Calculations on the reaction RuO(chd)* → Ru(chd)* + O* on Ru(0001) (chd: 1,3-cyclohexadiene) with optB88-vdW//rev-vdW-DF2 (remark: this method puts whole depositions too far uphill) yield a ΔE_rxn (species adsorbed separately) of -0.29 eV. Calculations on the etch step *MoCl2 + *Cl → MoCl3(g) (the Mo is an adatom, and takes Cl from the terrace) on Mo(110) with a terrace Cl coverage of 5.4 nm⁻² (1.12 nm² cell) with rev-vdW-DF2//r²SCAN+rVV10 (remark: not checked against measurements) yield an E_rxn to the adsorbed product (lowest-energy configuration found) of 0.55 eV. With rev-vdW-DF2, we obtain for the elementary step CH3CHCH* + * → CH3CCH* + H* on Rh(211) (remark: not checked against measurements) a ΔE_rxn (species adsorbed separately) of -0.52 eV. Calculations on the dissociation of adsorbed Ta(N(CH3)2)3 into adsorbed Ta(N(CH3)2)2 and N(CH3)2 on Si-terminated TaSi2(10-12) with RPBE//rev-vdW-DF2 (remark: this method puts whole depositions too far uphill) yield a ΔE_rxn (species adsorbed separately) of -0.43 eV. Calculations on the etch step *Ga + *OH + HF(g) + H2O(g) → *Ga-F + H2O(g) + H2O(g) (HF turning OH into H2O, with H2O as the proton's relay) on GaN(0001) with a mixed termination of 75% Ga–OH and 25% Ga–H2O (1.05 nm² cell) with HSE06-D3(BJ)//r²SCAN+rVV10 (remark: not checked against measurements; the polar slab has an unscreened field; the surface is metastable, as it has a lower form) yield a net reaction energy including product desorption, relative to the separated reactants of -0.22 eV, a lowest reaction energy found among the sites, separated reactants to separated products of -0.32 eV, a final-state energy before desorption, relative to the separated reactants of -0.81 eV and a total desorption energy of both gaseous products of 0.59 eV. Calculations on CH3CHCH2N(CH3)CH3(ads) → CH3N(CH3)CH2CHCH2(ads) + H(ads) on NiSi(111) with mixed Ni/Si termination with RPBE//rev-vdW-DF2 (remark: not checked against measurements) yield a ΔE_rxn (species adsorbed separately) of 0.04 eV. With optB88-vdW//r²SCAN+rVV10, we obtain for the reaction EtOH → OEt* + H* (by O-H scission; EtOH = ethanol) on bare W(110) surface (1.13 nm² cell) (remark: not checked against measurements) an adsorbed-product state energy with respect to the isolated reactants of -2.44 eV. Calculations on the reaction Ta(CH3)3Cl* + Al(CH3)2Cl2* → Ta(CH3)4Cl* + Al(CH3)Cl2* on Al-terminated Al3Ta(110) with RPBE//rev-vdW-DF2 (remark: this method puts whole depositions too far uphill) yield a ΔE_rxn (species adsorbed separately) of 0.87 eV. Calculations on the reaction [C6H5S]* + Mo(CO)6 → [C6H5S]Mo(CO)5* + CO at a full inhibitor layer of benzenethiol (bound by PhSH + OH* → C6H5S* + H2O; 2.7 per nm²) on amorphous Al2O3 with 7.2 OH per nm² (1.11 nm² cell) with optB88-vdW//r²SCAN+rVV10 (remark: not checked against measurements; one patch of a glass that a learned potential made; the slab has a lower form) yield an adsorbed-product state energy with respect to the isolated reactants of -0.46 eV and an energy of the separated products relative to the separated reactants of -0.19 eV. With optB88-vdW//rev-vdW-DF2, we obtain for the transfer of one hydrogen atom from adsorbed AlH(N(CH3)2) to the Al/Ir-terminated IrAl(110) surface (leaving adsorbed Al(N(CH3)2)) (remark: this method puts whole depositions too far uphill; a bond is so stretched that an adsorbate may be little more than its pieces) a ΔE_rxn (species adsorbed separately) of -0.12 eV. Calculations on the reaction Sc(Cp)* + H* → Sc* + CpH* on Al/Sc-terminated Al3Sc(111) with RPBE//rev-vdW-DF2 (remark: this method puts whole depositions too far uphill) yield a ΔE_rxn (species adsorbed separately) of 2.41 eV. Calculations on Ir(CH2CHCHCH2)* → Ir* + CH2CHCHCH2* on the Ir(211) surface with RPBE//rev-vdW-DF2 (remark: this method puts whole depositions too far uphill) yield a ΔE_rxn (species adsorbed separately) of -0.04 eV.